Simulation summary

DFT (r2SCAN) gives a Zn atom (bonded to 4 O; 2.89 Å from the defect) at an O vacancy with one H 4.2 Å away (charge -1; as H on metal; the missing O was bonded to 1 Ga and 3 Zn; the metals nearest to the vacant site are Zn at 1.4 Å, Zn at 1.4 Å, Zn at 1.6 Å, Zn at 3.4 Å and Zn at 3.4 Å) in a-InGaZnO (In:Ga:Zn = 1:3:6) (remark: not checked against measurements; a learned potential made the glass; metals trap two of the electrons, and in HSE06 such forms are almost never as stable as charge +1; without the cell's charged background, about 0.2 eV higher per unit of positive charge; with the core hole its sign may differ) a Zn 1s binding energy shift without final-state effects, relative to the Zn average in the defect-free film of 0.09 eV and an initial-state contribution to the Zn 1s binding energy shift, referenced to the same atom with no defect present of -0.07 eV.

DFT (r2SCAN) gives a Zn atom (bonded to 4 O; 3.67 Å from the defect) at an O vacancy (charge 0; the missing O was bonded to 4 Zn; nearest metals Zn at 1.4 Å, Zn at 1.4 Å, Zn at 1.7 Å, Zn at 3.1 Å and Zn at 3.4 Å) in non-crystalline Ga-Zn oxide of metal composition Ga:Zn = 1:2 (remark: not checked against measurements; a learned potential made the glass; with the core hole its sign may differ) a Zn 1s binding energy shift without final-state effects, relative to the Zn average in the defect-free film of -0.20 eV and an initial-state contribution to the Zn 1s binding energy shift, referenced to the same atom with no defect present of -0.20 eV.

DFT (r2SCAN) gives a Zn atom (bonded to 4 O; 3.64 Å from the defect) at interstitial H (charge +1; as a hydroxyl; nearest metals Zn at 2.4 Å, Zn at 2.5 Å, Zn at 2.6 Å, Zn at 2.7 Å and In at 2.7 Å) in non-crystalline In-Zn oxide of metal composition In:Zn = 1:2 (remark: not checked against measurements; a learned potential made the glass; without the cell's charged background, about 0.2 eV higher per unit of positive charge; with the core hole its sign may differ) a Zn 1s binding energy shift without final-state effects, relative to the Zn average in the defect-free film of -0.19 eV and an initial-state contribution to the Zn 1s binding energy shift, referenced to the same atom with no defect present of 0.01 eV.

DFT (r2SCAN) predicts that a Zn atom (neighbours O at 1.89, 1.95, 1.96 and 2.06 Å; nearest metal Zn at 2.74 Å) in non-crystalline In-Zn oxide of metal composition In:Zn = 1:5 (defect-free, quenched sample 3) (remark: not checked against measurements; a learned potential made the glass) has a Zn 1s binding energy shift without final-state effects, relative to the Zn average in the defect-free film of -0.11 eV.

DFT (r2SCAN) gives a Zn atom (bonded to 4 O; 2.69 Å from the defect) at interstitial H (charge +1; as a hydroxyl; nearest metals Zn at 2.3 Å, Ga at 2.3 Å, Zn at 2.4 Å, Ga at 2.6 Å and Ga at 2.6 Å) in non-crystalline Ga-Zn oxide of metal composition Ga:Zn = 1:1 (remark: not checked against measurements; a learned potential made the glass; without the cell's charged background, about 0.2 eV higher per unit of positive charge; with the core hole its sign may differ) a Zn 1s binding energy shift without final-state effects, relative to the Zn average in the defect-free film of 0.10 eV and an initial-state contribution to the Zn 1s binding energy shift, referenced to the same atom with no defect present of 0.22 eV.

DFT (r2SCAN) predicts that a Zn atom (bonded to 4 O; 3.91 Å from the defect) at an O vacancy with one H 3.6 Å away (charge -1; as H on metal; the missing O was bonded to 1 In, 2 Ga and 1 Zn; the metals nearest to the vacant site are Ga at 1.3 Å, In at 1.7 Å, Zn at 2.7 Å, Ga at 3.1 Å and Zn at 3.3 Å) in a-InGaZnO (In:Ga:Zn = 2:1:3) (remark: not checked against measurements; a learned potential made the glass; metals trap two of the electrons, and in HSE06 such forms are almost never as stable as charge +1; without the cell's charged background, about 0.2 eV higher per unit of positive charge; with the core hole its sign may differ) has a Zn 1s binding energy shift without final-state effects, relative to the Zn average in the defect-free film of 0.03 eV and an initial-state contribution to the Zn 1s binding energy shift, referenced to the same atom with no defect present of 0.12 eV.

DFT (r2SCAN) predicts that a Zn atom (neighbours O at 1.83, 1.90 and 1.91 Å; nearest metal Ga at 2.82 Å; 2.56 Å from the defect) at an O vacancy (charge +2; the missing O was bonded to 4 Zn; nearest metals Zn at 2.5 Å, Zn at 2.6 Å, Zn at 2.6 Å, Zn at 2.9 Å and Zn at 3.0 Å) in a-InGaZnO (In:Ga:Zn = 5:1:6) (remark: not checked against measurements; a learned potential made the glass; without the cell's charged background, about 0.2 eV higher per unit of positive charge; with the core hole its sign may differ) has a Zn 1s binding energy shift without final-state effects, relative to the Zn average in the defect-free film of 0.82 eV and an initial-state contribution to the Zn 1s binding energy shift, referenced to the same atom with no defect present of 1.19 eV.

DFT (r2SCAN) predicts that a Zn atom (bonded to 4 O; 3.94 Å from the defect) at an O vacancy (charge 0; the missing O was bonded to 2 Ga and 1 Zn; nearest metals Ga at 1.4 Å, Zn at 1.7 Å, Ga at 1.8 Å, Zn at 3.3 Å and Ga at 3.5 Å) in non-crystalline Ga-Zn oxide of metal composition Ga:Zn = 2:1 (remark: not checked against measurements; a learned potential made the glass; with the core hole its sign may differ) has a Zn 1s binding energy shift without final-state effects, relative to the Zn average in the defect-free film of -0.39 eV and an initial-state contribution to the Zn 1s binding energy shift, referenced to the same atom with no defect present of -0.01 eV.

DFT (r2SCAN) predicts that a Zn atom (bonded to 5 O; to 4 O without the defect; 3.92 Å from the defect) at an O vacancy with one H 2.4 Å away (charge -1; as H on metal; the missing O was bonded to 1 In and 3 Zn; the metals nearest to the vacant site are In at 1.7 Å, Zn at 1.8 Å, Zn at 2.0 Å, Zn at 2.3 Å and In at 3.3 Å) in non-crystalline In-Zn oxide of metal composition In:Zn = 1:3 (remark: not checked against measurements; a learned potential made the glass; it may ionize in a larger cell; metals trap two of the electrons, and in HSE06 such forms are almost never as stable as charge +1; without the cell's charged background, about 0.2 eV higher per unit of positive charge; with the core hole its sign may differ) has a Zn 1s binding energy shift without final-state effects, relative to the Zn average in the defect-free film of -0.10 eV and an initial-state contribution to the Zn 1s binding energy shift, referenced to the same atom with no defect present of 0.08 eV.

DFT (r2SCAN) predicts that a Zn atom (bonded to 4 O; 3.27 Å from the defect) at an O vacancy (charge 0; the missing O was bonded to 3 In; nearest metals In at 1.4 Å, In at 2.1 Å, In at 2.2 Å, Ga at 3.1 Å and Zn at 3.3 Å) in a-InGaZnO (In:Ga:Zn = 2:3:1) (remark: not checked against measurements; a learned potential made the glass; with the core hole its sign may differ) has a Zn 1s binding energy shift without final-state effects, relative to the Zn average in the defect-free film of 0.22 eV and an initial-state contribution to the Zn 1s binding energy shift, referenced to the same atom with no defect present of 0.01 eV.

DFT (r2SCAN) gives a Zn atom (bonded to 4 O; 3.40 Å from the defect) at interstitial H (charge +1; as a hydroxyl; nearest metals Ga at 2.4 Å, In at 2.6 Å, Zn at 2.7 Å, Ga at 2.9 Å and Zn at 3.4 Å) in low-density amorphous InGaZnO4 (5.24 g/cm³) (remark: not checked against measurements; a learned potential made the glass; without the cell's charged background, about 0.2 eV higher per unit of positive charge; with the core hole its sign may differ) a Zn 1s binding energy shift without final-state effects, relative to the Zn average in the defect-free film of -0.16 eV and an initial-state contribution to the Zn 1s binding energy shift, referenced to the same atom with no defect present of -0.01 eV.

DFT (r2SCAN) gives a Zn atom (bonded to 4 O; 2.59 Å from the defect) at interstitial H (charge -1; as H on metal; nearest metals Ga at 1.7 Å, Zn at 1.9 Å, Zn at 2.6 Å, Ga at 3.1 Å and Ga at 3.3 Å) in a-InGaZnO (In:Ga:Zn = 1:4:1) (remark: not checked against measurements; a learned potential made the glass; usually not the lowest form at this charge; without the cell's charged background, about 0.2 eV higher per unit of positive charge; with the core hole its sign may differ) a Zn 1s binding energy shift without final-state effects, relative to the Zn average in the defect-free film of 0.28 eV and an initial-state contribution to the Zn 1s binding energy shift, referenced to the same atom with no defect present of 0.34 eV.

DFT (r2SCAN) predicts that a Zn atom (bonded to 4 O; 2.49 Å from the defect) at interstitial H (charge -1; as a hydroxyl; nearest metals In at 2.5 Å, Zn at 2.5 Å, In at 2.6 Å, In at 2.7 Å and In at 3.0 Å) in non-crystalline In-Zn oxide of metal composition In:Zn = 2:1 (remark: not checked against measurements; a learned potential made the glass; it may ionize in a larger cell; metals trap two of the electrons, and in HSE06 such forms are almost never as stable as charge +1; without the cell's charged background, about 0.2 eV higher per unit of positive charge; with the core hole its sign may differ) has a Zn 1s binding energy shift without final-state effects, relative to the Zn average in the defect-free film of -0.15 eV and an initial-state contribution to the Zn 1s binding energy shift, referenced to the same atom with no defect present of -0.24 eV.

DFT (r2SCAN) gives a Zn atom (bonded to 4 O; to 5 O without the defect; 2.39 Å from the defect) at an O vacancy (charge 0; the missing O was bonded to 3 In and 2 Zn; nearest metals In at 1.5 Å, In at 2.3 Å, In at 2.4 Å, Zn at 2.4 Å and Zn at 2.5 Å) in a-InGaZnO (In:Ga:Zn = 4:1:1) (remark: not checked against measurements; a learned potential made the glass; with the core hole its sign may differ) a Zn 1s binding energy shift without final-state effects, relative to the Zn average in the defect-free film of 0.20 eV and an initial-state contribution to the Zn 1s binding energy shift, referenced to the same atom with no defect present of 0.45 eV.

DFT (r2SCAN) predicts that a Zn atom (bonded to 4 O; 3.60 Å from the defect) at interstitial H (charge -1; as H on metal; nearest metals Zn at 1.7 Å, In at 2.0 Å, Zn at 2.8 Å, In at 3.3 Å and Zn at 3.4 Å) in a-InGaZnO (In:Ga:Zn = 1:1:4) (remark: not checked against measurements; a learned potential made the glass; usually not the lowest form at this charge; without the cell's charged background, about 0.2 eV higher per unit of positive charge; with the core hole its sign may differ) has a Zn 1s binding energy shift without final-state effects, relative to the Zn average in the defect-free film of 0.08 eV and an initial-state contribution to the Zn 1s binding energy shift, referenced to the same atom with no defect present of -0.10 eV.

DFT (r2SCAN) predicts that a Zn atom (bonded to 4 O; 3.02 Å from the defect) at interstitial H (charge -1; as a hydroxyl; nearest metals Ga at 2.4 Å, Ga at 2.6 Å, Ga at 2.7 Å, Zn at 3.0 Å and Ga at 3.2 Å) in non-crystalline Ga-Zn oxide of metal composition Ga:Zn = 5:1 (remark: not checked against measurements; a learned potential made the glass; metals trap two of the electrons; without the cell's charged background, about 0.2 eV higher per unit of positive charge; with the core hole its sign may differ) has a Zn 1s binding energy shift without final-state effects, relative to the Zn average in the defect-free film of -0.28 eV and an initial-state contribution to the Zn 1s binding energy shift, referenced to the same atom with no defect present of 0.22 eV.

DFT (r2SCAN) gives a Zn atom (bonded to 4 O; 3.80 Å from the defect) at an O vacancy holding one H (charge -1; as H on metal; the missing O was bonded to 2 Ga and 1 Zn; nearest metals Ga at 1.5 Å, Ga at 1.7 Å, Zn at 2.1 Å, Zn at 3.2 Å and Zn at 3.4 Å) in a-InGaZnO (In:Ga:Zn = 1:1:2) (remark: not checked against measurements; a learned potential made the glass; metals trap two of the electrons, and in HSE06 such forms are almost never as stable as charge +1; without the cell's charged background, about 0.2 eV higher per unit of positive charge; with the core hole its sign may differ) a Zn 1s binding energy shift without final-state effects, relative to the Zn average in the defect-free film of 0.44 eV and an initial-state contribution to the Zn 1s binding energy shift, referenced to the same atom with no defect present of -0.28 eV.

DFT (r2SCAN) predicts that a Zn atom (neighbours O at 1.91, 1.97, 2.02 and 2.16 Å; nearest metal Zn at 2.77 Å) in amorphous Ga-Zn oxide (Ga:Zn = 1:5) (defect-free, quenched sample 3) (remark: not checked against measurements; a learned potential made the glass) has a Zn 1s binding energy shift without final-state effects, relative to the Zn average in the defect-free film of -0.30 eV.